compound  space group  system  functional  result
In3AlN2As2  Pm  neutral arsenic antisite on the indium site (As_{In}) (site 2 of 6), supercell size: 32 atoms  DFT-HSE06  density of states N(E) averaged over approximately EF ± 0.4 eV 0.038 states/eV per atom
Co3AlSi5  P-1  neutral silicon antisite on the cobalt site (Si_{Co}) (next to 1 Al and 7 Si), supercell size: 36 atoms  DFT-HSE06  density of states N(E) averaged over approximately EF ± 0.4 eV 0.253 states/eV per atom
Mg3Au  P31m  silver incorporated on the gold sublattice (Ag_{Au}), 1 in every 18 substituted  optB88-vdW  density of states N(E) averaged over approximately EF ± 0.4 eV 0.282 states/eV per atom
PtMn  P4/mmm  nickel incorporated on the manganese sublattice (Ni_{Mn}), 1 in every 16 substituted  DFT-HSE06  density of states N(E) averaged over approximately EF ± 0.4 eV 0.258 states/eV per atom; near-EF spin polarization 3.42 %; cell spin magnetic moment 3.182 Bohr magnetons; largest on-site spin moment 4.407 Bohr magnetons